Simulation summary

reactant complex of the gas-phase reaction Al(CH3CH(CH3)O)(CH3)2 + Si(OH)2(OSiH3)2 → Al(OSi(OH)(OSiH3)2)(CH3)2 + CH3CH(CH3)OH, singlet; second reactant: a molecular model of a geminal silanol; surface modeled: silica; ωB97X-D3(BJ); d(Al–O) for the bond broken by the reaction: 1.77 Å; Al–O Mayer BO (bond cleaved in the reaction): 0.88; d(H–O) for the bond broken by the reaction: 1.00 Å; H–O Mayer BO (bond cleaved in the reaction): 0.82; r_Al–O (bond formed during the reaction): 3.23 Å; MBO of the Al–O bond that forms in the reaction: 0.04
monoclinic HfO2 (space group P2_1/c), W interstitial, charge +1, spin 1/2, about C1 symmetry, nucleus: O with 1 W at 2.10 Å and 3 Hf at 2.10 to 2.19 Å, 2.1 Å from the atom with the most spin, mean of 2 alike; r2SCAN on HSE06 geometries (remark: in a test radical the isotropic part was over 25% off the all-electron value); ¹⁷O hyperfine coupling (Axx + Ayy + Azz)/3: -2.49 MHz; axial component of the ¹⁷O hyperfine tensor, (A∥ − A_iso)/2: -3.31 MHz
TaN (space group P-6m2), diffusion of interstitial Al; r²SCAN; Bader atomic charge of aluminum in the transition-state configuration: 1.82 e; local magnetic moment on Al in the transition state: 0.0 μB; transition-state relaxation volume: 21.9 Å^3; d_min(Al-N) at the TS: 1.76 Å; d_min(Al-Ta) at the TS: 2.27 Å
scission of surface-bound CH3C(CH)(O)C(CH)CH2 into surface-bound CH3C(O)C(CH)CH2 and CH on Ru(10-11); harmonic transition-state theory on optB88-vdW//rev-vdW-DF2 (remark: the same calculation in rev-vdW-DF2 missed its lab check on barriers); base-10 logarithm of the forward reaction rate constant in s⁻¹ at 200 °C: 7.7; base-10 logarithm of the forward reaction rate constant in s⁻¹ at 300 °C: 8.7; base-10 logarithm of the forward reaction rate constant in s⁻¹ at 400 °C: 9.5; log10 of the backward rate constant in site⁻¹ s⁻¹ at 300 °C and unit coverages: -5.1
a-InZnO (In:Zn = 1:1), In atom (bonded to 6 O at 2.07 to 2.31 Å) (the higher in coupling of 2 such), quenched sample no. 2, free of defects; r2SCAN with semicore states (remark: such values missed their lab check, which had only other elements; a learned potential made the glass); C_Q(¹¹⁵In): 200 MHz
Ti cluster (n = 5) deposited on α-cristobalite SiO2(101) with 4.9 Q³ (single) silanols per nm², putative global minimum, unreacted with the surface; GGA-PBEsol (remark: the same calculation in r2SCAN+rVV10 missed its lab check; may include a change of the surface itself; rests on an intact structure that is metastable against reacting with the surface; a cluster reacted with the surface in this method; the flat form isn't level); energy per atom to break the cluster up completely into isolated adatoms on the surface: 2.41 eV; energy to remove one atom from the cluster as an isolated adatom: 3.50 eV; per-atom energy with the bulk metal as zero: 2.07 eV; cluster binding energy per atom with respect to atoms in vacuum (> 0 if bound): 3.76 eV; splitting energy into 3-atom + 2-atom adsorbed clusters: 2.85 eV
nitrogen-on-oxygen substitutional defect in amorphous indium-gallium-zinc oxide (In:Ga:Zn molar ratio of 2:1:2), site: O, original coordination: 2 Ga (1.82, 1.85 Å) + 1 Zn (1.98 Å), Fermi level: CBM, reference states: ½N2 and ½O2; HISS (remark: a learned potential made the glass; not checked against measurements, and a related check on crystals missed; a single hole may be bound too weakly; one site in one model); E^f (q = 0): 4.68 eV
the gas-phase ion-pair formation e⁻ + RuCpMe(CO) → RuCp(CO)⁺ + CH3⁻ + e⁻; r2SCAN-D4//ωB97X-D3(BJ) (remark: not checked against measurements); 0 K thermochemical threshold energy: 9.11 eV
In in place of one Mo atom 4.0 Å below the stepped Mo(321) surface; BEEF-vdW on rescaled rev-vdW-DF2 geometries (remark: the same calculation in rev-vdW-DF2 missed its lab check on pure metals); E_form(In_Mo) with respect to InH3(g) − 3/2 H2(g) and solid Mo: -0.92 eV
single N-for-O substitution in amorphous-phase In2O3, O site, originally CN = 4 with r(O–In) = 2.12, 2.12, 2.18, 2.25 Å; r²SCAN (remark: a learned potential made the glass; not checked against measurements, and a related check on crystals missed; the RPA puts such levels lower in energy; one site in one model); (+1/-1) CTL below the CBM: 0.51 eV
zinc-blende GeSi (space group F-43m), Li on Si's site; DD-RSH-CAM (remark: a further charge may be stable; a charge may not be stable); highest stable charge state: 1 e
reaction Al(CH3CH(CH2)CH3)(hfac)* → Al(hfac)* + CH3CH(CH2)CH3* on Al-terminated θ-CuAl2(001), hfac: hexafluoroacetylacetonate; optB88-vdW//rev-vdW-DF2 (remark: this method puts whole depositions too far uphill); ΔE of reaction with adsorbates at infinite separation: 1.02 eV